Simulation summary

Compound	Space group	Functional	Index of refraction at 3° to the a-axis for a wavelength of 589 nm	Refractive index at 589 nm for light polarized along b	Refractive index at 589 nm nearly normal to the ab plane
potassium protactinium bromide (K2PaBr6)	P21/c, No. 14	r2SCAN+rVV10 shifted to the HSE06 gap	1.75	1.75	1.76